Simulation summary

Formula  Space group  System  Theory  ΔM_tot per vacancy [μB]
Ta2Ir2Ba3KO12  Pn-3m, No. 224  neutral vacancy on the O sublattice (VO)  PBEsol  1.01